Computed values

With PBEsol (partly with r²SCAN force constants) + T-matrix, we obtain for interstitial Ta in 3C-SiC (F-43m) (charge +3) (remark: not checked against measurements; the defect's scattering is probably a little low; a weak resonance can come from the cell's size; from a small supercell, whose images affect the defect strongly; rough, as a distortion around the defect is nearly unstable) a phonon frequency at the scattering resonance of 2.6 THz.

Calculations on an yttrium-for-aluminum substitution in wurtzite aluminium nitride (P63mc) (charge state q = 0) with HSE06 (partly with r²SCAN force constants) + T-matrix (remark: not checked against measurements) yield a phonon frequency at the scattering resonance of 3.7 THz.